{"compound": "BaBe5P4", "space_group": "P-1", "system": "ion: Be, by: vacancy, directions: 1", "method": "a learned potential (on structures that it relaxed and DFT didn't)", "migration barrier for Be by vacancies along the easiest path, by a learned potential [eV]": 1.08}